Computed values

ωB97M-V/SMD//B3LYP-D4 gives peracetic acid (PAA) oxidation of the Si–Si bond of the Si model cluster Si(OH)3–SiH(SiH3)2 in aqueous solution (extra explicit H2O: 3, etchant: 1 mol/L, reaction type: multistep oxidation) (remark: this method missed its lab check) an electronic energy of the reactant complex relative to the separated reactants of -54.0 kJ/mol, an electronic energy of the first transition state relative to the separated reactants (Si-O forms and H transfer) of 3.7 kJ/mol, an electronic energy of the first intermediate relative to the separated reactants (adduct) of -13.5 kJ/mol, an electronic energy of the second transition state relative to the separated reactants (H transfer) of -12.7 kJ/mol, an electronic energy of the second intermediate relative to the separated reactants (adduct) of -22.9 kJ/mol and an electronic energy of the third transition state relative to the separated reactants (Si-O forms, Si-Si breaks, O-O breaks and H transfer) of 2.3 kJ/mol.
ωB97M-V/SMD//B3LYP-D4 predicts that Si-O bond breaking by HF(aq) in SiO2 modeled as a Si(OH)F2-OSiH3 cluster (6 extra explicit H2O, [etchant] = 1 M, associative pathway) (remark: this method missed its lab check) has an electronic energy of the reactant complex relative to the separated reactants of -39.8 kJ/mol, an electronic energy of the first transition state relative to the separated reactants (Si-F forms) of -34.6 kJ/mol, an electronic energy of the first intermediate relative to the separated reactants (adduct) of -73.8 kJ/mol, an electronic energy of the second transition state relative to the separated reactants (H transfer) of -36.6 kJ/mol, an electronic energy of the second intermediate relative to the separated reactants (adduct) of -37.7 kJ/mol and an electronic energy of the third transition state relative to the separated reactants (Si-O breaks) of -23.5 kJ/mol.